| Formula | Space group | Method | Result |
|---|---|---|---|
| Rb3AgCd2F9 | P-3m1 | DFT (r2SCAN) | plasma energy 0.89 eV; square root of the mean-square Fermi velocity 1.74 ×10⁵ m/s; resistivity–mean free path product (ρλ) 112 ×10⁻¹⁶ Ω m²; ωp,min 0.44 eV; largest principal value of ωp 1.05 eV; ρλ product along the best axis 82.3 ×10⁻¹⁶ Ω m² |
| C8H8O2 | #2 | r2SCAN + spin-orbit coupling | hole-band spin splitting 0.00 meV; valence-band spin-splitting constant 0.00 eV Å; spin splitting ΔCB 0.00 meV; linear spin-splitting coefficient of the conduction band 0.00 eV Å |